{"compound": "Si2CN4", "space_group": "Aea2", "system": "aluminum substitutional on carbon (Al_C)", "method": "DD-RSH-CAM", "minimum Al–N interatomic distance in charge state -3 [Å]": 1.71, "aluminum displacement from the lattice site in the -3 charge state [Å]": 1.08}